Compound, Case, Method, Remark, Result
(3 OH + 1 H2O) per 4 top Ga atoms on GaN(0001), "reaction O-H* + MoF6 → O-MoF5* + HF, surface cell area 1.05 nm²", rev-vdW-DF2//r2SCAN+rVV10, r2SCAN+rVV10 missed its lab check on barriers; a higher saddle may lie on the way; includes a surface proton's move; the polar slab has an unscreened field; the slab has a lower form, ΔE‡ (from the adsorbed state) 0.53 eV
"Ge(100)-(2×1) with two H per dimer, one on each dimer atom", "(tert-butyl)phosphine adsorbed, 1.28 nm² periodic slab, gas held at 10 Pa", transition-state theory on rev-vdW-DF2//r2SCAN+rVV10, not checked against measurements, "log10 of the equilibrium site occupancy (fraction of sites) by the intact molecule at 250 °C, neglecting reactions -9.8"
W(110) (clean surface), "reaction [C6H6N]* + MoF6 → F* + [C6H6N]MoF5* at a full inhibitor layer of aniline (bound by aniline → C6H6N* + ½ H2; 2.7 per nm²), surface cell area 1.48 nm²", optB88-vdW//r2SCAN+rVV10, not checked against measurements, ΔE_rxn (separated reactants → adsorbed products) -1.78 eV
(2×1)-O/Mo(110) with 1/2 ML of O at 3-fold sites, "reaction Ru(tmm)(CO)3 → Ru(tmm)(CO)2* + CO* (Ru(tmm)(CO)3 = tricarbonyl(trimethylenemethane)ruthenium) at a full inhibitor layer of butanethiol (bound by BuSH → C4H9S* + ½ H2; 5.0 per nm²), 1.82 nm² periodic slab, gas held at 10 Pa", transition-state theory on optB88-vdW//r2SCAN+rVV10, not checked against measurements; a higher saddle may lie on the way; with estimated vibrations, "kB T² d ln k/dT for the reaction from the adsorbed state at 250 °C 3.16 eV; common logarithm of the forward reaction rate coefficient (per second, from the adsorbed state) at 250 °C -18.1; common logarithm of the rate coefficient for the reverse process (per second) at 250 °C -1.2; log10 of the reactive sticking coefficient at 250 °C -29.7"